- [Ba(C2H6O7P2)(H2O)7] in aqueous solution, tricapped trigonal prismatic, singlet, ligand bound by 2 phosphoryl O, protonated at alcohol O and phosphoryl O ×2; ligand, in any protonation state: 1-hydroxyethane-1,1-diphosphonate: ωB97M-V/SMD//B3LYP-D4 with no outer waters lowest Wiberg bond order from Ba to the ligand's phosphoryl O 0.04, highest Wiberg bond order from Ba to the ligand's phosphoryl O 0.06, highest Wiberg bond order from Ba to water 0.04